{"compound": "ordered In₀.₅Al₀.₅P₀.₅As₀.₅", "space_group": "R3m, #160", "system": "(0001) plane strained biaxially by -0.5%", "method": "DFT-PBEsol", "electron effective mass [m_e]": 0.08}
{"compound": "Ti₃SrBa₂O₉", "space_group": "Pmm2, #25", "method": "DFT-PBE", "remark": "doubtful: the cell's symmetry or starting geometry may have kept it from a lower structure", "electron effective mass [m_e]": 0.65}
{"compound": "B₃V₃N₈", "space_group": "Pm, #6", "method": "DFT (LDA)", "remark": "doubtful: the gap is so narrow that the bands may be inverted", "electron effective mass [m_e]": 1.02}
{"compound": "HfGeSi₂O₈", "space_group": "Pm, #6", "method": "DFT-PBEsol", "electron effective mass [m_e]": 0.58}
{"compound": "ordered MoSe₁.₅Te₀.₅", "space_group": "Pmm2, #25", "system": "(010) in-plane biaxial strain of -2.25%, no out-of-plane cell relaxation", "method": "PBE+D3(BJ)", "remark": "doubtful", "electron effective mass [m_e]": 0.66}
{"compound": "SnGaCaH", "space_group": "P3m1, #156", "method": "DFT-r2SCAN", "electron effective mass [m_e]": 0.31}
{"compound": "HgNa₂O₂", "space_group": "I4/mmm, #139", "system": "(001) plane strained biaxially by +1.6%", "method": "DFT-PBE", "electron effective mass [m_e]": 0.56}
{"compound": "SnGe2SiO8", "space_group": "C2/m", "method": "r2SCAN+rVV10", "electron effective mass [m_e]": 0.28}
{"compound": "MgS", "space_group": "P6₃mc, #186", "method": "PW91", "electron effective mass [m_e]": 0.25}
{"compound": "SnSi₅Ge₆", "space_group": "C2, #5", "method": "GFN1-xTB (tight binding)", "electron effective mass [m_e]": 0.34}
{"compound": "CaKCO₃F", "space_group": "P6̄m2, #187", "system": "(0001) plane strained biaxially by +2%", "method": "revTPSS", "electron effective mass [m_e]": 0.60}
{"compound": "Bi₂OSCl₂", "space_group": "P4̄m2, #115", "method": "rev-vdW-DF2", "electron effective mass [m_e]": 0.28}
{"compound": "NaLaTi2O6", "space_group": "P4/mmm", "method": "DFT-PBE", "remark": "doubtful", "electron effective mass [m_e]": 0.65}
{"compound": "ordered PbHf₀.₅Zr₀.₅O₃", "space_group": "R3m, #160", "method": "RPBE", "electron effective mass [m_e]": 0.37}
{"compound": "SiC", "space_group": "P6̄m2, #187", "method": "r2SCAN+rVV10", "electron effective mass [m_e]": 0.42, "experimental value": "SiC (phase not stated): electron mass 0.6 m_e"}
{"compound": "Al₇As₄Sb₃", "space_group": "R3m, #160", "system": "(0001) plane strained biaxially by +1%", "method": "DFT (LDA)", "electron effective mass [m_e]": 0.11}